Computed values

SCAN+rVV10 predicts that TiPtSi [F-43m] (at 8 GPa) has a computed Eg of 1.19 eV.
DFT-PBEsol predicts that Mg2PbSiP4 [I-4] has a heat of formation of -0.24 eV/atom.
MS-B86bl predicts that SnPb2CGe2 [I-4m2] has a DOS near EF (about ±0.2 eV) of 0.277 states/eV per atom.
DFT-PBEsol gives MgZnY4O8 [F-43m] a harmonic mean of the directional hole effective masses of 1.171 m_e, an arithmetic mean of the Voigt and Reuss shear moduli of 63.11 GPa, a VRH Young's modulus of 162.2 GPa, a maximum zone-centre vibrational frequency of the computational cell of 545.5 cm⁻¹, a formation energy referenced to the Fd-3m phases of ZnY2O4 and MgY2O4 of -1.009 meV atom⁻¹ and a Poisson's ratio (Hill) of 0.285.
DFT-PBEsol predicts that half-Heusler TiNiSi has a C44 of 108.8 GPa, a Poisson's ratio (Hill) of 0.254, a longitudinal sound velocity vl (polycrystalline) of 7.554 km/s, a transverse sound velocity vt of the polycrystalline aggregate of 4.336 km/s and a ΘD (elastic) of 595.0 K.
MACE-MPA-0 (machine-learned potential) gives PbHgZn2S4 [R3m] (on the lattice of CdHgZn2S4) (remark: without LO-TO splitting) a highest Γ-point phonon frequency of 350 cm⁻¹.
optB86b-vdW gives InB4PSb2As2 [P1] (remark: doubtful: it includes the strain energy of another functional's geometry) a heat of formation of 0.22 eV/atom.
PET-MAD-S 1.6 (machine-learned potential) predicts that RbSrRhF6 [P312] has a volume of 17.3 Å³ per atom.